Calculated properties

formula	space group	case	theory	result
Ca6S5	C2/m	Cl substituting for S (site 3 of 3), 1 in 15	DFT (r2SCAN)	lattice constant a 6.950 Å; lattice constant b 12.04 Å; lattice constant c 6.943 Å; mean distance from the doped site to its 6 nearest neighbours 2.932 Å; change in volume per atom -0.271 %
Bi4MgO8	P-1, no. 2	-	mBEEF	calculated widest gap near the Fermi level 0.987 eV; calculated gap between filled and empty levels 0.987 eV
MnNi4Pd	F-43m, no. 216	point defect Va_Pd^{0}, 24-atom cell	PBEsol+DMFT	largest lasting moment of a d shell in the paramagnet 3.879 μB; largest instantaneous moment of a d shell 3.982 μB
N2STe2Y4 (110)	C2/m, no. 12	11.1 Å film	PET-MAD-S 1.6 (machine-learned potential)	surface energy 0.8 J/m²
CuIrS2 (11-20)	R-3m, no. 166	7.1 Å film	hybrid DFT (HSE06)	calculated band gap 1.1 eV
Mg2Se3Te2Zn3	Cm, no. 8	-	hybrid DFT (HSE06)	calculated widest gap near the Fermi level 2.466 eV; calculated gap between filled and empty levels 2.466 eV
CdGeK2Se4	I-42m, no. 121	-	DFT (PBEsol)	lowest optical phonon at the zone centre (negative if imaginary) 56.92 cm⁻¹
Co3Cu2	R-3m	(10-11) surface, 6.4 Å film	DFT (PBEsol)	surface energy 2.5 J/m²